Compound  System  Functional  Remark  Result
antipolar Pbca ZrO2 (210) slab in vacuum (3 cation layers)  Miller indices referred to a 10.1 × 5.3 × 5.1 Å cell, clean surface  HSE06 on r2SCAN+rVV10 geometries  not checked against measurements; it may have no barrier to the lower form; only metastable; the k-mesh can miss a band edge  higher of the two faces' vacuum levels minus the valence band edge energy 6.39 eV; E_vac − E_VBM at the surface with the lower E_vac 6.12 eV; E_EA on the high-vacuum-level side of the film 1.86 eV; electron affinity (EA) on the lower-vacuum-level side 1.60 eV; calculated bandgap energy (counting any surface states) 4.53 eV
free-standing HfO2 slab (parent phase: polar orthorhombic Pca21, orientation: (111), cation layers: 5)  polar axis: c, biaxial strain: +3%, adsorbates per 48 Å² cell: 1 OH⁻ (positive face) + 1 H⁺ (negative face)  one-shot HSE06 on r2SCAN+rVV10 orbitals and geometries  not checked against measurements; sensitive to the arrangement of H; the k-mesh can miss a band edge  ionization energy at the positive polar face 7.66 eV; ionisation energy at the polarisation's negative face 6.79 eV; electron affinity χ of the positively poled surface 1.96 eV; EA (negative polar face) 1.09 eV; calculated bandgap energy (counting any surface states) 5.70 eV
free-standing (100) slab of monoclinic (P21/c) Hf0.5Zr0.5O2 with 6 cation layers  alternating Hf/Zr planes, 2 extra O in peroxide form per face per 27 Å² cell  one-shot HSE06 on r2SCAN+rVV10 orbitals and geometries  this method missed its lab check; the k-mesh can miss a band edge  IE from the bulk valence band edge (two-face mean) 9.95 eV
free-standing wz-ZnO(11-20) (bulk space group P6_3mc, thickness of 10 cation layers)  ε_∥ = +2% (biaxial), no surface passivation  r2SCAN+rVV10  the same calculation in HSE06 missed its lab check; the k-mesh can miss a band edge  IE from the bulk valence band edge (two-face mean) 6.24 eV
unsupported (100) slab of rutile SnO2 (space group P42/mnm) containing 3 cation layers  uncovered surfaces  one-shot HSE06 on r2SCAN+rVV10 orbitals and geometries  this method missed its lab check; the k-mesh can miss a band edge  IE from the bulk valence band edge (two-face mean) 9.15 eV